Computed values

At the DD-PBE0 on HSE06 geometries level, the carbon-lithium pair (C_{Si}–Li_{i}) in alpha-quartz SiO2 (charge 0, spin 1/2, about C1 symmetry, nucleus: O with 1 C at 1.32 Å and 1 Si at 1.61 Å, 1.32 Å from the atom with the most spin) shows a Fermi contact hyperfine coupling a_iso of ¹⁷O of -53.9 MHz, an electron–nuclear dipolar coupling constant T for ¹⁷O (A∥ = A_iso + 2T) of -16.3 MHz, an e²qQ/h for ¹⁷O of -10.6 MHz and an integrated spin magnetization in the atom's Voronoi volume of 0.090 electrons.
According to binary-encounter-Bethe (BEB) theory on G0W0 levels//ωB97X-D3(BJ), gaseous BMe3(NH3) (name: amminetrimethylboron) (remark: this method missed its lab check) has a peak total electron-impact ionisation cross-section of 16.0 Å².
At the GGA-PBEsol level, the band of the C-C stretch of CH bonded to two C and Ru (the lower in wavenumber of 2 such; one mode per cell) at the reacting site after the step RuCp2 → Ru(C5H5)* + C5H5* on clean Cu(111) (in-plane cell area of 0.9 nm²) (remark: such values missed their lab check in r2SCAN+rVV10; the product may have lower forms) shows a wave number (harmonic) of 1105 1/cm.
At the DD-r2SCAN + one-dimensional multiphonon theory with HSE06 coupling level, the calcium-vacancy pair (Ca_{Ga}–V_{O}) in monoclinic Ga2O3 (CN(Ga site) = 6 O at 2.00 Å on average, CN(O site) = 3 Ga at 1.87 Å on average, total moment 1 μ_B in the 0 charge state and 0 μ_B in the -1 charge state, using the metastable structure of the 0 charge state) (remark: one charge is never the lowest (negative U); the host also self-traps holes; other routes probably dominate; such values missed their lab check badly, and real capture can be far faster) shows a hole-capture cross section of the -1 charge state at room temperature, direct multiphonon process of 3.1e-20 cm².